Simulation summary

Calculations on iodine replacing tellurium (site 1 of 2) in Sc₄AsTe₃ (space group I4/mmm, no. 139) (on 1 of 12 sublattice sites) with HSE06 hybrid DFT yield a substitution energy of 1.46 eV.

Calculations on Sc substituting for Mo (5-fold site) in TlMo2O2Cl7 (space group P-1) (1 in 8) with GGA-PBEsol (remark: doubtful: the result may have an error that comes from the set-up or the analysis) yield a largest spin moment on one atom of 0.387 μB.

Calculations on Li12BiSb3 (space group Imm2) with GGA-PBEsol yield an electron effective mass of 0.27 electron masses.

With r2SCAN+SOC, we obtain for tellurium replacing iodine (3-fold site) in Rb₂NbBr₂I₄ (space group C2/m, no. 12) (on 1 of 16 sublattice sites) (remark: doubtful: it includes the strain energy of another functional's geometry) a substitution energy of 0.70 eV.

Calculations on a neutral nickel vacancy (next to 2 Ni, 4 V and 6 Zr) in ZrVNi (space group Amm2, no. 38) (relative to the pure elements, supercell of 36 atoms) with r2SCAN+rVV10 yield a formation energy of 3.09 eV.

Calculations on BaSrY2O5 (space group Cm) with DD-RSH-CAM yield a calculated band gap of 6.07 eV.

With HSE06 hybrid DFT, we obtain for a (100)-oriented NbPd₇ surface (space group I4/mmm, no. 139) (3.9 Å slab) a calculated band gap of 0.00 eV.

With mBEEF, we obtain for RbGaPH (space group P3m1, no. 156) a calculated widest gap near the Fermi level of 2.260 eV and a calculated gap between filled and empty levels of 2.260 eV.

With PET-OMat-S (machine-learned potential), we obtain for HfTa₂NbN₄ (space group P3m1, no. 156) a bulk modulus of 323 GPa.

Calculations on trinickel phosphide (Ni₃P) (space group Cmcm, no. 63) with r2SCAN+rVV10 yield a formation energy of -0.44 eV per atom. In the lab, Ni3P (I-4) shows a formation enthalpy of -50.2 kcal/mol (298 K).

Calculations on ordered Hf₀.₅Zr₀.₅NbN₂ (space group P3m1, no. 156) with PET-MAD-S 1.6 (machine-learned potential) yield a volume of 11.2 Å³ per atom.

Calculations on Pt₄CuSn (space group C2/m, no. 12) with r2SCAN meta-GGA yield a calculated band gap of 0.00 eV.